Simulation summary

Cd5SeTe4 (I-4m2, no. 119) by GGA-PBEsol -> ΘD (elastic) 164.1 K
Ta4Pt (P-1, no. 2) by GGA-PBEsol -> ΘD (elastic) 279.1 K
MoCo2Ni (Fmmm, no. 69) by GGA-PBEsol -> ΘD (elastic) 532.7 K
WSi3O8 (Immm) by PET-OMAD-S (machine-learned potential) -> ΘD (elastic) 813.0 K
YNiIn2 (Cmcm, no. 63) by GGA-PBEsol -> ΘD (elastic) 294.2 K
MgCdAgInS4 (Cm, no. 8) by r²SCAN -> ΘD (elastic) 230.5 K
VMn2Co (Fm-3m, no. 225) by GGA-PBEsol (remark: doubtful) -> ΘD (elastic) 514.5 K
Sr2CaPbSe4 (P2/m) by GGA-PBEsol -> ΘD (elastic) 251.5 K
La2C2N4ClF (Pm) by GGA-PBEsol -> ΘD (elastic) 371.4 K, hole eff. mass (directional harmonic avg.) 3.064 mₑ
Ca2AgInSe4 (I-42m) by N12 -> ΘD (elastic) 118.7 K
Hf4Zn2In5 (P2/m, no. 10) by PET-OMat-S (machine-learned potential) -> ΘD (elastic) 261.3 K
RuRh5Al6 (Immm, no. 71) by GGA-PBEsol -> ΘD (elastic) 542.6 K